DFT results

crystal & symmetry & system & theory & remark & result \\
\hline
WZ aluminium arsenide & - & neutral Cu in an interstitial position, 36-atom supercell & DFT (PBEsol) & - & maximum change in position of a host atom 0.073 angstrom \\
W3S4Se2 & Cm & sheet, 1 layer & PBE+D3(BJ) & doubtful & CBM depth below vacuum 3.9 eV \\
orthorhombic disilicon dinitride oxide (Si2N2O) & Cmc21 & (010) slab, 11.0 Å thick layer & HSEsol & - & theoretical E_gap 4.6 eV \\
SnGeO4 & Cmmm & (100) surface, 9.7 Å film & DFT (PBEsol) & - & CBM depth below vacuum 7.1 eV \\